Crystal	Symmetry	Case	Functional	Remark	Result
an adlayer of AlCl on Al/Ru-terminated RuAl(110)	-	1.01 nm² cell	rev-vdW-DF2	lies above a mixture of thinner and denser layers in rev-vdW-DF2	work function (2.0 per nm²) 5.62 eV; mean Bader charge per adsorbate (2.0 per nm²) 0.95 e; work function (3.9 per nm²) 5.94 eV; mean Bader charge per adsorbate (3.9 per nm²) 1.01 e; work function (5.9 per nm²) 5.41 eV; mean Bader charge per adsorbate (5.9 per nm²) 0.95 e
Sr-substituted m-phase Hf0.5Zr0.5O2 (P21/c) with a Sr cation fraction of 3.12% and a compensating O-vacancy fraction of 1.56%	-	coherent with the (001) plane of the polar phase at +3% biaxial strain, in its own most stable orientation, one SQS supercell (Zr16Hf15SrO63)	r²SCAN+rVV10	not checked against measurements	energy relative to the polar Pca21 film -88.2 meV per formula unit
SiBCN glass (H atomic fraction 8%, model stoichiometry Si28B24N54C8H10)	-	reaction Si-N + CH3OH → Si-OCH3 + H-N of one molecule with one Si-N bond, at one 1.77 Å bond picked for a low transition state, with the attacked Si bonded to 3 N and 1 C, and the leaving N to 1 H, 1 B and 1 Si at angles of 108° and 146° to the bond	r²SCAN+rVV10	this method missed its lab check on reaction energies; the glass is a bond-switching model; other bonds change too; this glass's gap and easiest reactions may be those of defects	free energy of reaction (each gas at 1 bar, 25 °C) -1.03 eV; free energy of reaction (each gas at 1 bar, 400 °C) -0.34 eV; free energy of reaction (each gas at 1 bar, 900 °C) 0.54 eV
V2N	P-31m	Zn on N's site, the lowest of the inequivalent sites, rich limits set by the pure elements or spontaneous vacancies, ignoring other compounds	r2SCAN	not checked against measurements	solution energy (V-rich, Zn from bulk Zn) 3.79 eV; solution energy (N-rich, Zn from bulk Zn) 7.07 eV